Simulation summary

a photodiode's simulation (drift-diffusion, with HSE06's gap and AMSET on r2SCAN's bands) gives CuAu₇(SeO₃)₈ (space group P1̄) (wavelength: 1310, thickness: 1000, diameter: 30, bias: 2, gap: HSE06, bands: semilocal) a photodiode 3 dB bandwidth of 0.31 GHz, a quantum efficiency η at λ = 1310 nm of 100 %, a bandwidth-efficiency product (BEP) of 0.31 GHz and a saturation current density J_sat of 20.6 A/cm².